Simulation summary

InGaZnO4 quenched into the amorphous state at 270 K ps⁻¹, O atom (neighbours In at 2.12 Å (which has 4 O), In at 2.18 Å (5 O), In at 2.27 Å (5 O); 2.49 Å from the defect) with the most spin in its sphere at an O vacancy (charge +1; the missing O was bonded to 3 In and 1 Ga; nearest metals In at 1.5 Å, In at 2.1 Å, In at 2.4 Å, Ga at 2.8 Å and In at 3.6 Å) by HSE06 on r2SCAN geometries (remark: not checked against measurements; a learned potential made the glass; this form is never the stable one in HSE06) -> isotropic ¹⁷O hyperfine constant a_iso -96.0 MHz, ¹⁷O hyperfine tensor eigenvalue closest to zero -64.0 MHz, intermediate-magnitude ¹⁷O A-tensor principal component -65.0 MHz, ¹⁷O hyperfine coupling Azz (largest-magnitude principal value) -159 MHz
amorphous 2:3:1 indium-gallium-zinc oxide, O atom (neighbours Ga at 1.82 Å (which has 3 O), Ga at 2.10 Å (5 O), In at 2.30 Å (5 O), In at 2.35 Å (6 O); 3.01 Å from the defect) at an O vacancy (charge +1; the missing O was bonded to 1 In and 2 Ga; nearest metals Ga at 1.8 Å, In at 2.1 Å, Ga at 2.6 Å, Ga at 3.4 Å and Ga at 3.7 Å) by HSE06 on r2SCAN geometries (remark: not checked against measurements; a learned potential made the glass; this form is never the stable one in HSE06) -> isotropic ¹⁷O hyperfine constant a_iso -39.1 MHz, ¹⁷O hyperfine tensor eigenvalue closest to zero -28.8 MHz, intermediate-magnitude ¹⁷O A-tensor principal component -29.0 MHz, ¹⁷O hyperfine coupling Azz (largest-magnitude principal value) -59.6 MHz
a-In-Zn-O (cation ratio In:Zn = 1:2), O atom (neighbours Zn at 1.98 Å (which has 4 O), In at 2.11 Å (6 O), In at 2.13 Å (4 O), Zn at 2.26 Å (5 O); 2.56 Å from the defect) at an O vacancy (charge +1; the missing O was bonded to 4 In; nearest metals In at 1.9 Å, In at 2.0 Å, In at 2.5 Å, Zn at 2.9 Å and In at 3.0 Å) by LAK on r2SCAN geometries (remark: not checked against measurements; a learned potential made the glass; it may ionize in a larger cell; this form is never the stable one in HSE06) -> isotropic ¹⁷O hyperfine constant a_iso -68.9 MHz, ¹⁷O hyperfine tensor eigenvalue closest to zero -57.8 MHz, intermediate-magnitude ¹⁷O A-tensor principal component -58.3 MHz, ¹⁷O hyperfine coupling Azz (largest-magnitude principal value) -90.6 MHz
amorphous In-Ga-Zn oxide (In:Ga:Zn = 1:3:6), O atom (neighbours Ga at 1.78 Å (which has 3 O), Ga at 1.85 Å (4 O), Zn at 2.10 Å (5 O); 3.04 Å from the defect) at an O vacancy (charge +1; the missing O was bonded to 1 Ga and 3 Zn; nearest metals Ga at 1.8 Å, Zn at 1.9 Å, Zn at 2.1 Å, Zn at 2.6 Å and Ga at 3.1 Å) by HSE06 on r2SCAN geometries (remark: not checked against measurements; a learned potential made the glass; this form is never the stable one in HSE06) -> isotropic ¹⁷O hyperfine constant a_iso -24.5 MHz, ¹⁷O hyperfine tensor eigenvalue closest to zero -14.5 MHz, intermediate-magnitude ¹⁷O A-tensor principal component -15.0 MHz, ¹⁷O hyperfine coupling Azz (largest-magnitude principal value) -44.0 MHz
Ga2O3 (amorphous), O atom (neighbours Ga at 1.82 Å (which has 4 O), Ga at 1.88 Å (4 O), Ga at 1.98 Å (5 O); 2.35 Å from the defect) at interstitial H (charge 0; as unbonded H; nearest metals Ga at 2.4 Å, Ga at 2.7 Å, Ga at 2.8 Å, Ga at 2.9 Å and Ga at 3.0 Å) by r²SCAN (remark: a learned potential made the glass; this form is never the stable one in HSE06) -> isotropic ¹⁷O hyperfine constant a_iso -42.0 MHz, ¹⁷O hyperfine tensor eigenvalue closest to zero -31.9 MHz, intermediate-magnitude ¹⁷O A-tensor principal component -32.6 MHz, ¹⁷O hyperfine coupling Azz (largest-magnitude principal value) -61.6 MHz
amorphous Ga-Zn oxide (Ga:Zn = 2:1), O atom (neighbours Ga at 1.80 Å (which has 3 O), Ga at 1.87 Å (4 O), Ga at 2.05 Å (5 O); 5.49 Å from the defect) at an O vacancy holding one H (charge 0; as H on metal; the missing O was bonded to 2 Ga and 1 Zn; nearest metals Zn at 1.6 Å, Ga at 1.9 Å, Ga at 2.2 Å, Zn at 3.3 Å and Zn at 3.6 Å) by r²SCAN (remark: not checked against measurements; a learned potential made the glass; this form is never the stable one in HSE06) -> isotropic ¹⁷O hyperfine constant a_iso -37.9 MHz, ¹⁷O hyperfine tensor eigenvalue closest to zero -25.2 MHz, intermediate-magnitude ¹⁷O A-tensor principal component -25.5 MHz, ¹⁷O hyperfine coupling Azz (largest-magnitude principal value) -62.9 MHz
a-Ga-Zn-O (cation ratio Ga:Zn = 1:2), O atom (neighbours Zn at 1.87 Å (which has 3 O), Zn at 1.88 Å (4 O), Zn at 1.98 Å (4 O); 2.46 Å from the defect) at interstitial H (charge 0; as a hydroxyl; nearest metals Ga at 2.4 Å, Zn at 2.5 Å, Ga at 2.6 Å, Zn at 2.7 Å and Zn at 2.8 Å) by LAK on r2SCAN geometries (remark: not checked against measurements; a learned potential made the glass; this form is never the stable one in HSE06) -> isotropic ¹⁷O hyperfine constant a_iso -69.1 MHz, ¹⁷O hyperfine tensor eigenvalue closest to zero -58.0 MHz, intermediate-magnitude ¹⁷O A-tensor principal component -58.2 MHz, ¹⁷O hyperfine coupling Azz (largest-magnitude principal value) -91.1 MHz
a-Ga-Zn-O (cation ratio Ga:Zn = 1:1), O atom (neighbours Ga at 1.90 Å (which has 3 O), Zn at 1.93 Å (3 O), Zn at 2.03 Å (4 O), Zn at 2.22 Å (6 O); 2.54 Å from the defect) at an O vacancy (charge +1; the missing O was bonded to 2 Ga and 2 Zn; nearest metals Ga at 1.8 Å, Ga at 1.8 Å, Zn at 2.3 Å, Zn at 2.4 Å and Zn at 3.5 Å) by HSE06 on r2SCAN geometries (remark: not checked against measurements; a learned potential made the glass; this form is never the stable one in HSE06) -> isotropic ¹⁷O hyperfine constant a_iso -81.0 MHz, ¹⁷O hyperfine tensor eigenvalue closest to zero -64.0 MHz, intermediate-magnitude ¹⁷O A-tensor principal component -64.0 MHz, ¹⁷O hyperfine coupling Azz (largest-magnitude principal value) -113 MHz
a-In-Ga-O (cation ratio In:Ga = 3:1), O atom (neighbours Ga at 2.06 Å (which has 4 O), In at 2.09 Å (4 O), In at 2.20 Å (6 O), In at 2.63 Å (6 O); 2.82 Å from the defect) at an O vacancy (charge +1; the missing O was bonded to 3 In and 1 Ga; nearest metals Ga at 1.7 Å, In at 1.9 Å, In at 2.4 Å, In at 3.2 Å and Ga at 3.4 Å) by LAK on r2SCAN geometries (remark: not checked against measurements; a learned potential made the glass; it may ionize in a larger cell; this form is never the stable one in HSE06) -> isotropic ¹⁷O hyperfine constant a_iso -128 MHz, ¹⁷O hyperfine tensor eigenvalue closest to zero -116 MHz, intermediate-magnitude ¹⁷O A-tensor principal component -116 MHz, ¹⁷O hyperfine coupling Azz (largest-magnitude principal value) -153 MHz
a-Ga-Zn-O (cation ratio Ga:Zn = 5:1), O atom (neighbours Ga at 1.86 Å (which has 4 O), Ga at 1.90 Å (4 O), Ga at 2.08 Å (5 O); 1.71 Å from the defect) at an O vacancy (charge +1; the missing O was bonded to 2 Ga and 1 Zn; nearest metals Ga at 1.7 Å, Ga at 2.5 Å, Zn at 2.8 Å, Ga at 3.4 Å and Ga at 3.6 Å) by HSE06 on r2SCAN geometries (remark: not checked against measurements; a learned potential made the glass; it may ionize in a larger cell; this form is never the stable one in HSE06) -> isotropic ¹⁷O hyperfine constant a_iso -144 MHz, ¹⁷O hyperfine tensor eigenvalue closest to zero -135 MHz, intermediate-magnitude ¹⁷O A-tensor principal component -135 MHz, ¹⁷O hyperfine coupling Azz (largest-magnitude principal value) -162 MHz
a-In-Ga-O (cation ratio In:Ga = 1:2), O atom (neighbours Ga at 1.82 Å (which has 4 O), Ga at 1.98 Å (5 O), In at 2.11 Å (5 O); 2.43 Å from the defect) at an O vacancy (charge +1; the missing O was bonded to 1 In and 2 Ga; nearest metals Ga at 1.8 Å, Ga at 2.0 Å, In at 2.3 Å, In at 3.3 Å and Ga at 3.5 Å) by r²SCAN (remark: not checked against measurements; a learned potential made the glass; it may ionize in a larger cell; this form is never the stable one in HSE06) -> isotropic ¹⁷O hyperfine constant a_iso -77.8 MHz, ¹⁷O hyperfine tensor eigenvalue closest to zero -68.8 MHz, intermediate-magnitude ¹⁷O A-tensor principal component -69.9 MHz, ¹⁷O hyperfine coupling Azz (largest-magnitude principal value) -94.7 MHz
a-In-Zn-O (cation ratio In:Zn = 1:3), O atom (neighbours Zn at 1.94 Å (which has 4 O), Zn at 2.05 Å (4 O), Zn at 2.07 Å (4 O), In at 2.30 Å (5 O); 2.68 Å from the defect) at an O vacancy (charge +1; the missing O was bonded to 2 In and 2 Zn; nearest metals Zn at 1.8 Å, Zn at 2.3 Å, In at 2.4 Å, In at 2.6 Å and Zn at 2.8 Å) by r²SCAN (remark: not checked against measurements; a learned potential made the glass; it may ionize in a larger cell; this form is never the stable one in HSE06) -> isotropic ¹⁷O hyperfine constant a_iso -70.5 MHz, ¹⁷O hyperfine tensor eigenvalue closest to zero -65.1 MHz, intermediate-magnitude ¹⁷O A-tensor principal component -65.5 MHz, ¹⁷O hyperfine coupling Azz (largest-magnitude principal value) -81.1 MHz
a-In-Zn-O (cation ratio In:Zn = 1:5), O atom (neighbours Zn at 1.94 Å (which has 4 O), Zn at 1.95 Å (4 O), Zn at 2.01 Å (4 O), Zn at 2.03 Å (4 O); 2.41 Å from the defect) at interstitial H (charge 0; as H on metal; nearest metals Zn at 1.7 Å, Zn at 1.7 Å, Zn at 2.5 Å, Zn at 2.9 Å and Zn at 3.0 Å) by r²SCAN (remark: a learned potential made the glass; the structure isn't a minimum in HSE06; this form is never the stable one in HSE06) -> isotropic ¹⁷O hyperfine constant a_iso -26.7 MHz, ¹⁷O hyperfine tensor eigenvalue closest to zero -8.8 MHz, intermediate-magnitude ¹⁷O A-tensor principal component -9.0 MHz, ¹⁷O hyperfine coupling Azz (largest-magnitude principal value) -62.2 MHz
amorphous 5:1:3 indium-gallium-zinc oxide, O atom (neighbours Zn at 1.91 Å (which has 4 O), In at 2.06 Å (3 O), In at 2.16 Å (6 O), Zn at 2.21 Å (5 O); 3.43 Å from the defect) at an O vacancy holding one H (charge 0; as H on metal; the missing O was bonded to 2 In, 1 Ga and 1 Zn; nearest metals Ga at 2.0 Å, In at 2.1 Å, In at 2.2 Å, Zn at 2.4 Å and In at 3.4 Å) by LAK on r2SCAN geometries (remark: not checked against measurements; a learned potential made the glass; this form is never the stable one in HSE06) -> isotropic ¹⁷O hyperfine constant a_iso -25.9 MHz, ¹⁷O hyperfine tensor eigenvalue closest to zero -16.3 MHz, intermediate-magnitude ¹⁷O A-tensor principal component -16.4 MHz, ¹⁷O hyperfine coupling Azz (largest-magnitude principal value) -45.1 MHz
amorphous 1:4:1 indium-gallium-zinc oxide, O atom (neighbours Ga at 1.84 Å (which has 3 O), Ga at 1.84 Å (4 O), Ga at 2.06 Å (5 O); 2.89 Å from the defect) at an O vacancy (charge +1; the missing O was bonded to 1 In and 2 Ga; nearest metals Ga at 1.5 Å, Ga at 1.8 Å, In at 2.2 Å, Ga at 3.4 Å and In at 3.4 Å) by HSE06 on r2SCAN geometries (remark: not checked against measurements; a learned potential made the glass; this form is never the stable one in HSE06) -> isotropic ¹⁷O hyperfine constant a_iso -47.9 MHz, ¹⁷O hyperfine tensor eigenvalue closest to zero -37.9 MHz, intermediate-magnitude ¹⁷O A-tensor principal component -38.7 MHz, ¹⁷O hyperfine coupling Azz (largest-magnitude principal value) -66.9 MHz
amorphous In-Ga oxide (In:Ga = 1:5), O atom (neighbours Ga at 1.88 Å (which has 4 O), Ga at 1.88 Å (3 O), Ga at 1.97 Å (5 O); 2.94 Å from the defect) at an O vacancy (charge +1; the missing O was bonded to 1 In and 2 Ga; nearest metals Ga at 1.8 Å, Ga at 2.0 Å, In at 2.1 Å, Ga at 3.6 Å and Ga at 3.6 Å) by r²SCAN (remark: not checked against measurements; a learned potential made the glass; this form is never the stable one in HSE06) -> isotropic ¹⁷O hyperfine constant a_iso -40.6 MHz, ¹⁷O hyperfine tensor eigenvalue closest to zero -30.6 MHz, intermediate-magnitude ¹⁷O A-tensor principal component -30.9 MHz, ¹⁷O hyperfine coupling Azz (largest-magnitude principal value) -60.2 MHz